{"compound": "Tl5Te3", "space_group": "I4/mcm", "system": "neutral Tl vacancy (6-fold site), 32-atom cell, Tl-rich", "method": "LAK", "remark": "doubtful: it includes the strain energy of another functional's geometry", "energy of formation [eV]": 1.03}
{"compound": "Ga₇PAs₆", "space_group": "R3m", "system": "point defect V_{Ga} (q = 0) (site 7 of 7), 42-atom supercell, referenced to the pure elements", "method": "DFT (r2SCAN)", "remark": "doubtful", "energy of formation [eV]": 3.67}